Computed values

* tribarium tungstate (Ba3WO6) [Fm-3m, No. 225]: r2SCAN with the gap of HSE06, with independent particles largest principal refractive index at 450 nm 2.13
* CaSnF4 [P4/mmm]: r2SCAN with the gap of HSE06, with independent particles largest principal refractive index at 450 nm 1.79
* Bi3 In1 O16 Ta4 [P1, No. 1]: r2SCAN with the gap of HSE06, with independent particles largest principal refractive index at 450 nm 2.44
* Bi2 In1 O7 Ta1 [Imma, No. 74]: r2SCAN with the gap of HSE06, with independent particles largest principal refractive index at 450 nm 2.62